{"compound": "HfO₂ (amorphous, 6.7 surface F per nm²)", "system": "surface Hf atom (bonded to 6 O, and to Cl of the adsorbate; 3.5 Å below the adsorbate-free surface's top heavy atom) beside reacted Si2Cl6 (split into Cl5FSi2 (with F from the slab, on Hf) and Cl (on Hf)), coverage 0.84 per nm²", "method": "r2SCAN on r2SCAN+rVV10 geometries", "remark": "one small patch, and a learned potential made the glass; the surface is metastable, as it has a lower form; other products may be lower", "Bader atomic charge q(Hf) in the electronic ground state [e]": 2.61, "Bader charge on core-ionised Hf, counting the hole's positive charge [e]": 2.74}